Simulation summary

Calculations on the aqueous cleavage of the Si-O bond of Si-OH at a bridgehead of the cage Si(OSiH2O)3SiH (a cluster model of SiO2) by water (3 additional explicit water molecules, pure water, associative mechanism) with PBE0-D3(BJ)/SMD//B3LYP-D4 (remark: this method missed its lab check; in ωB97M-V/SMD it lies below a neighboring minimum, so is no barrier from that side) yield a Gibbs energy of the first transition state relative to the separated reactants (Si-O forms, 25 °C) of 52.1 kJ/mol, a Gibbs energy of the second transition state relative to the separated reactants (2 H transfers, 25 °C) of 78.0 kJ/mol and a Gibbs energy of the third transition state relative to the separated reactants (2 H transfers, 25 °C) of 78.1 kJ/mol.
Calculations on the oxidation of the Si-Si bond in the silicon cluster model Si(SiH3)F2-SiH3 by H2O2 in aqueous solution (stepwise oxidation mechanism, 2 additional explicit waters, etchant concentration 1 mol/L) with LC-ωPBE-D3(BJ)/SMD//B3LYP-D4 (remark: this method missed its lab check; in ωB97M-V/SMD it lies below a neighboring minimum, so is no barrier from that side) yield a Gibbs energy of the first transition state relative to the separated reactants (Si-O forms and H transfer, 25 °C) of 38.1 kJ/mol.
With ωB97M-V/SMD//B3LYP-D4, we obtain for the aqueous oxidation of the Si-Si bond of SiF-Si across the dimer of a nine-atom cage cut from Si(100) and capped with H (a cluster model of silicon) by HO2⁻ (stepwise oxidation mechanism, 3 additional explicit waters, etchant concentration 1 mol/L) (remark: this method missed its lab check; no saddle was found, so a constrained structure stands in for it) a Gibbs energy of the first transition state relative to the separated reactants (Si-O forms, 25 °C) of 26.1 kJ/mol.
Calculations on the aqueous cleavage of the Si-H bond of Si(OH)3-H by water (helped by H3PO4) (3 further explicit waters, etchant at 1 mol/L, associative path) with r²SCAN-D4/SMD//B3LYP-D4 (remark: this method missed its lab check; in ωB97M-V/SMD it lies below a neighboring minimum, so is no barrier from that side) yield a Gibbs energy of the first transition state relative to the separated reactants (Si-O forms, 25 °C) of 57.0 kJ/mol.
With r²SCAN-D4/SMD//B3LYP-D4, we obtain for the aqueous oxidation of the Si-Si bond of Si(OH)F-Si on an edge of a ten-atom cage cut from silicon and capped with H, as on a (100) face (a cluster model of silicon) by peracetic acid with HF (3 further explicit waters, etchant at 1 mol/L, its parts already together, multistep oxidation) (remark: this method missed its lab check; in ωB97M-V/SMD it lies below a neighboring minimum, so is no barrier from that side) a Gibbs energy of the first transition state relative to the separated reactants (Si-O forms and H transfer, 25 °C) of 36.6 kJ/mol and a Gibbs energy of the second transition state relative to the separated reactants (H transfer, 25 °C) of 29.2 kJ/mol.
With PBE0-D3(BJ)/SMD//B3LYP-D4, we obtain for the wet chemical oxidation of the Si-Ge bond in SiGe (cluster model Si(GeH3)(OH)F-GeH3) by aqueous H2O2 (stepwise oxidation mechanism, 3 additional explicit waters, etchant concentration 1 mol/L) (remark: this method missed its lab check; in ωB97M-V/SMD it lies below a neighboring minimum, so is no barrier from that side) a Gibbs energy of the first transition state relative to the separated reactants (Si-O forms and H transfer, 25 °C) of 41.6 kJ/mol.
With LC-ωPBE-D3(BJ)/SMD//B3LYP-D4, we obtain for the aqueous cleavage of the V-O bond of VO(OH)2-OVO(OH)2 (a cluster model of V2O5) by HCl (3 further explicit waters, etchant at 1 mol/L, its parts already together, a path on which the metal first binds the new group) (remark: this method missed its lab check; includes the metal's uptake of water; the metal may hold too few waters; forms with a further bridge, which can be much lower, were left out) a Gibbs energy of the first transition state relative to the separated reactants (V-Cl forms, 25 °C) of 50.3 kJ/mol, a Gibbs energy of the first intermediate relative to the separated reactants (with the bond whole and a new group other than water on the metal, 25 °C) of 7.9 kJ/mol, a Gibbs energy of the second transition state relative to the separated reactants (H transfer, 25 °C) of 27.5 kJ/mol, a Gibbs energy of the second intermediate relative to the separated reactants (with the bond whole and a new group other than water on the metal, 25 °C) of 19.6 kJ/mol and a Gibbs energy of the third transition state relative to the separated reactants (V-O breaks, 25 °C) of 44.0 kJ/mol.
Calculations on Sn–O bond cleavage in the Sn(OH)3–OGa(OH)2(H2O) cluster (model of oxides of In, Ga, Zn or Sn such as IGZO or ITO) by aqueous HF2⁻ (with 3 extra explicit water molecules and 1 M etchant, route where the new group first attaches to the metal) with LC-ωPBE-D3(BJ)/SMD//B3LYP-D4 (remark: this method missed its lab check; includes the metal's uptake of water; the metal may hold too few waters; forms with a further bridge, which can be much lower, were left out) yield a Gibbs energy of the first transition state relative to the separated reactants (Sn-F forms and H transfer, 25 °C) of -25.7 kJ/mol and a Gibbs energy of the second transition state relative to the separated reactants (Sn-O breaks, 25 °C) of -43.7 kJ/mol.
Calculations on the aqueous oxidation of the Si(OH)F-Si back bond at an edge site of an H-capped Si10 cluster modelling silicon (100), by H2O2 with HCl (3 extra explicit H2O, preassociated etchant at 1 mol/L, multistep oxidation) with PBE0-D3(BJ)/SMD//B3LYP-D4 (remark: this method missed its lab check; in ωB97M-V/SMD it lies below a neighboring minimum, so is no barrier from that side) yield a Gibbs energy of the first transition state relative to the separated reactants (Si-O forms and 2 H transfers, 25 °C) of 52.8 kJ/mol.
With LC-ωPBE-D3(BJ)/SMD//B3LYP-D4, we obtain for the reaction SiH2F-SiH3 + NH2O⁻ (Si-Si cleavage, aqueous, Si cluster model) (associative pathway, 3 additional explicit waters, etchant concentration 1 mol/L) (remark: this method missed its lab check; no saddle was found, so a constrained structure stands in for it) a Gibbs energy of the first transition state relative to the separated reactants (Si-O forms, 25 °C) of 29.4 kJ/mol.
Calculations on the aqueous cleavage of the Sc-N bond of Sc(OH)2(H2O)-NHSc(OH)2(H2O) (a cluster model of ScN) by HF with H3O⁺ (3 further explicit waters, etchant at 1 mol/L, its parts already together, a path on which the metal first binds the new group) with r²SCAN-D4/SMD//B3LYP-D4 (remark: this method missed its lab check; includes the metal's uptake of water; the metal may hold too few waters; forms with a further bridge, which can be much lower, were left out) yield a Gibbs energy of the first transition state relative to the separated reactants (Sc-F forms, 25 °C) of -131.5 kJ/mol, a Gibbs energy of the second transition state relative to the separated reactants (Sc-N breaks and H transfer, 25 °C) of -149.3 kJ/mol and a Gibbs energy of the product complex relative to the separated reactants (25 °C) of -256.9 kJ/mol.
Calculations on the aqueous oxidation of the Si-Si bond of Si(OH)-Si at a corner of a ten-atom cage cut from silicon and capped with H, as on a (111) face (a cluster model of silicon) by H2O2 with F⁻ (3 extra explicit H2O, preassociated etchant at 1 mol/L, multistep oxidation) with r²SCAN-D4/SMD//B3LYP-D4 (remark: this method missed its lab check; in ωB97M-V/SMD it lies below a neighboring minimum, so is no barrier from that side) yield a Gibbs energy of the first transition state relative to the separated reactants (Si-O forms and H transfer, 25 °C) of 51.1 kJ/mol.
With ωB97M-V/C-PCM//B3LYP-D4, we obtain for the wet-chemical step in which aqueous HF2⁻ breaks the Si-Br bond on post-halogen-etch silicon (modeled as the cluster Si(SiH3)3-Br) (1 extra explicit H2O, etchant concentration 1 mol/L, stepwise via adduct) (remark: this method missed its lab check; no saddle was found, so a constrained structure stands in for it; in ωB97M-V/SMD it lies below a neighboring minimum, so is no barrier from that side; with so few waters the separated reactants lie too high, so the etchant seems too reactive) a Gibbs energy of the first transition state relative to the separated reactants (Si-F forms, 25 °C) of 31.7 kJ/mol.
With ωB97M-V/SMD//B3LYP-D4, we obtain for the aqueous cleavage of the Si-C bond of SiF3-CH3 (a cluster model of a low-k organosilicate) by F⁻ (6 further explicit waters, etchant at 1 mol/L, associative path) (remark: this method missed its lab check; no saddle was found, so a constrained structure stands in for it) a Gibbs energy of the first transition state relative to the separated reactants (Si-F forms, 25 °C) of 24.1 kJ/mol.
Calculations on the reaction of Sn(OH)3-NHSn(OH)3 (a model cluster for the oxidized tin nitride surface) with H2O2 in water that breaks the Sn–N bond without O–O cleavage (with 3 extra explicit water molecules and 1 M etchant, route where the new group first attaches to the metal) with r²SCAN-D4/SMD//B3LYP-D4 (remark: this method missed its lab check; includes the metal's uptake of water; the metal may hold too few waters; forms with a further bridge, which can be much lower, were left out) yield a Gibbs energy of the first transition state relative to the separated reactants (Sn-O forms and H transfer, 25 °C) of -96.0 kJ/mol, a Gibbs energy of the intermediate relative to the separated reactants (with the bond whole and a new group other than water on the metal, 25 °C) of -118.8 kJ/mol, a Gibbs energy of the second transition state relative to the separated reactants (Sn-N breaks and H transfer, 25 °C) of -60.2 kJ/mol and a Gibbs energy of the product complex relative to the separated reactants (25 °C) of -135.2 kJ/mol.
With PBE0-D3(BJ)/SMD//B3LYP-D4, we obtain for the aqueous reaction Si(NH2)F2-NHSiH3 + F⁻ + NH4⁺ (Si–N cleavage, silicon nitride cluster model) (explicit solvation by 3 extra waters, 1 molar etchant in preassociated form, associative channel) (remark: this method missed its lab check; the vibrations don't confirm a saddle) a Gibbs energy of the first transition state relative to the separated reactants (Si-F forms, 25 °C) of 30.1 kJ/mol.
Calculations on the aqueous cleavage of the Si-O bond of SiF3-OSiH3 (a cluster model of SiO2) by F⁻ (6 further explicit waters, etchant at 1 mol/L, associative path) with ωB97M-V/C-PCM//B3LYP-D4 (remark: this method missed its lab check; no saddle was found, so a constrained structure stands in for it) yield a Gibbs energy of the first transition state relative to the separated reactants (Si-F forms, 25 °C) of 28.8 kJ/mol.
Calculations on HO2⁻ (O-O intact) cleavage of the Ta-N bond of TaO(OH)2-NHTaO(OH)2 in aqueous solution, a cluster model of the oxidised surface of Ta nitride (with 3 extra explicit water molecules and 1 M etchant, route where the new group first attaches to the metal) with LC-ωPBE-D3(BJ)/SMD//B3LYP-D4 (remark: this method missed its lab check; includes the metal's uptake of water; the metal may hold too few waters; forms with a further bridge, which can be much lower, were left out) yield a Gibbs energy of the first transition state relative to the separated reactants (Ta-O forms, 25 °C) of -149.8 kJ/mol, a Gibbs energy of the first intermediate relative to the separated reactants (with the bond whole and a new group other than water on the metal, 25 °C) of -174.9 kJ/mol, a Gibbs energy of the second transition state relative to the separated reactants (H transfer, 25 °C) of -164.1 kJ/mol, a Gibbs energy of the second intermediate relative to the separated reactants (with the bond whole and a new group other than water on the metal, 25 °C) of -198.3 kJ/mol and a Gibbs energy of the third intermediate relative to the separated reactants (with the bond whole and a new group other than water on the metal, 25 °C) of -213.4 kJ/mol.
With LC-ωPBE-D3(BJ)/SMD//B3LYP-D4, we obtain for the aqueous cleavage of the Ge-Si bond of Ge(OH)2F-SiH3 (a cluster model of SiGe) by F⁻ (3 further explicit waters, etchant at 1 mol/L, associative path) (remark: this method missed its lab check) a Gibbs energy of the first transition state relative to the separated reactants (Ge-F forms, 25 °C) of 17.1 kJ/mol.
With LC-ωPBE-D3(BJ)/SMD//B3LYP-D4, we obtain for the aqueous cleavage of the Sc-O bond of Sc(OH)F(H2O)-OSc(OH)2(H2O) (a cluster model of Sc2O3) by HCl (3 further explicit waters, etchant at 1 mol/L, its parts already together, a path on which the metal first binds the new group) (remark: this method missed its lab check; includes the metal's uptake of water; the metal may hold too few waters; forms with a further bridge, which can be much lower, were left out) a Gibbs energy of the first transition state relative to the separated reactants (Sc-Cl forms, 25 °C) of -97.9 kJ/mol, a Gibbs energy of the intermediate relative to the separated reactants (with the bond whole and a new group other than water on the metal, 25 °C) of -133.1 kJ/mol and a Gibbs energy of the second transition state relative to the separated reactants (Sc-O breaks, 25 °C) of -82.2 kJ/mol.
With r²SCAN-D4/SMD//B3LYP-D4, we obtain for Si-C cleavage by OH⁻(aq) in SiF3-CH2CH2SiH3 (cluster model for SiC or SiCO) (associative pathway, 3 additional explicit waters, etchant concentration 1 mol/L) (remark: this method missed its lab check; no saddle was found, so a constrained structure stands in for it) a Gibbs energy of the first transition state relative to the separated reactants (Si-O forms and H transfer, 25 °C) of 33.6 kJ/mol.
With ωB97M-V/C-PCM//B3LYP-D4, we obtain for the aqueous cleavage of the Zr-N bond of Zr(OH)3-NH2 (a cluster model of the oxidised surface of a nitride of Zr) by F⁻ (3 further explicit waters, etchant at 1 mol/L, a path on which the metal first binds the new group) (remark: this method missed its lab check; includes the metal's uptake of water; the metal may hold too few waters) a Gibbs energy of the first transition state relative to the separated reactants (Zr-F forms, 25 °C) of -87.1 kJ/mol.
Calculations on the aqueous cleavage of the Si-O bond of Si(CH3)2-O in the ring Si(CH3)2O(SiH2O)3 (a cluster model of a low-k organosilicate) by HF (associative pathway, 3 additional explicit waters, etchant concentration 1 mol/L) with ωB97M-V/C-PCM//B3LYP-D4 (remark: this method missed its lab check; in ωB97M-V/SMD it lies below a neighboring minimum, so is no barrier from that side) yield a Gibbs energy of the first transition state relative to the separated reactants (Si-F forms and 2 H transfers, 25 °C) of 105.5 kJ/mol and a Gibbs energy of the second transition state relative to the separated reactants (Si-O breaks and 2 H transfers, 25 °C) of 101.0 kJ/mol.
Calculations on the aqueous cleavage of the Si-O bond of Si(CH2OH)(OH)2-OSiH3 (a cluster model of a low-k film or a silane's monolayer) by water (3 additional explicit water molecules, pure water, associative mechanism) with PBE0-D3(BJ)/SMD//B3LYP-D4 (remark: this method missed its lab check; in ωB97M-V/SMD it lies below a neighboring minimum, so is no barrier from that side) yield a Gibbs energy of the first transition state relative to the separated reactants (Si-O forms and 2 H transfers, 25 °C) of 69.7 kJ/mol and a Gibbs energy of the second transition state relative to the separated reactants (Si-O breaks and H transfer, 25 °C) of 73.1 kJ/mol.
With ωB97M-V/SMD//B3LYP-D4, we obtain for aqueous Si–N bond cleavage in SiF3-NHSiH3 (Si3N4 cluster model) by H2O with the assistance of H2SO4 (explicit solvation by 3 extra waters, 1 molar etchant in preassociated form, associative channel) (remark: this method missed its lab check; no saddle was found, so a constrained structure stands in for it; in ωB97M-V/SMD it lies below a neighboring minimum, so is no barrier from that side) a Gibbs energy of the first transition state relative to the separated reactants (Si-O forms and H transfer, 25 °C) of 30.5 kJ/mol.
Calculations on the aqueous cleavage of the Si-O bond of Si(OH)3-OAl(OH)2(H2O) (a cluster model of a silicate of Al) by HF (3 further explicit waters, etchant at 1 mol/L, associative path) with r²SCAN-D4/SMD//B3LYP-D4 (remark: this method missed its lab check; includes the metal's uptake of water; the metal may hold too few waters; forms with a further bridge, which can be much lower, were left out) yield a Gibbs energy of the first transition state relative to the separated reactants (Si-F forms, 25 °C) of 15.2 kJ/mol and a Gibbs energy of the first intermediate relative to the separated reactants (adduct, 25 °C) of 9.4 kJ/mol.
Calculations on Si-C cleavage by NH2O⁻(aq) in SiF3-CH2SiH3 (cluster model for SiC or SiCO) (associative pathway, 3 additional explicit waters, etchant concentration 1 mol/L) with ωB97M-V/SMD//B3LYP-D4 (remark: this method missed its lab check; no saddle was found, so a constrained structure stands in for it) yield a Gibbs energy of the first transition state relative to the separated reactants (Si-O forms and 2 H transfers, 25 °C) of 40.2 kJ/mol.
With r²SCAN-D4/SMD//B3LYP-D4, we obtain for Hf–O bond cleavage in Hf(OH)3-OHf(OH)3 (HfO2 cluster model) by HF2⁻ and NH4⁺ in aqueous solution (via initial addition of the incoming ligand to the metal, 1 M etchant as a preformed complex, 3 added explicit waters) (remark: this method missed its lab check; no saddle was found, so a constrained structure stands in for it; includes the metal's uptake of water; the metal may hold too few waters; forms with a further bridge, which can be much lower, were left out) a Gibbs energy of the first transition state relative to the separated reactants (Hf-F forms, 25 °C) of -78.9 kJ/mol.
With r²SCAN-D4/SMD//B3LYP-D4, we obtain for the SiH2(GeH3)-GeH3 + HO2⁻ reaction in aqueous solution (Si–Ge bond oxidation, SiGe cluster model) (no additional explicit water molecules, 1 M etchant, stepwise oxidation) (remark: this method missed its lab check; no saddle was found, so a constrained structure stands in for it; with so few waters the separated reactants lie too high, so the etchant seems too reactive) a Gibbs energy of the first transition state relative to the separated reactants (Si-O forms, 25 °C) of 26.1 kJ/mol.
Calculations on the oxidation of the Si-Si bond in the silicon cluster model Si(OH)3-SiH2F by H2O2 in aqueous solution (stepwise oxidation mechanism, 3 additional explicit waters, etchant concentration 1 mol/L) with ωB97M-V/C-PCM//B3LYP-D4 (remark: this method missed its lab check; in ωB97M-V/SMD it lies below a neighboring minimum, so is no barrier from that side) yield a Gibbs energy of the first transition state relative to the separated reactants (Si-O forms and H transfer, 25 °C) of 33.6 kJ/mol.
Calculations on In-O bond breaking by HF(aq) plus H3O⁺(aq) in In2O3 modeled as an InCl2(H2O)-OIn(OH)2(H2O) cluster (via initial addition of the incoming ligand to the metal, 1 M etchant as a preformed complex, 3 added explicit waters) with PBE0-D3(BJ)/SMD//B3LYP-D4 (remark: this method missed its lab check; includes the metal's uptake of water; the metal may hold too few waters; forms with a further bridge, which can be much lower, were left out) yield a Gibbs energy of the first transition state relative to the separated reactants (In-F forms, 25 °C) of -74.6 kJ/mol, a Gibbs energy of the intermediate relative to the separated reactants (with the bond whole and a new group other than water on the metal, 25 °C) of -100.2 kJ/mol, a Gibbs energy of the second transition state relative to the separated reactants (In-O breaks, 25 °C) of -63.4 kJ/mol and a Gibbs energy of the product complex relative to the separated reactants (25 °C) of -75.8 kJ/mol.
With PBE0-D3(BJ)/SMD//B3LYP-D4, we obtain for solution-phase oxidation of the Ge-Ge linkage of GeH(GeH3)(OH)-GeH3 (a molecular cluster representing germanium) by H2O2 together with HF in water (3 extra explicit H2O, preassociated etchant at 1 mol/L, multistep oxidation) (remark: this method missed its lab check; no saddle was found, so a constrained structure stands in for it) a Gibbs energy of the first transition state relative to the separated reactants (Ge-O forms and H transfer, 25 °C) of 59.3 kJ/mol.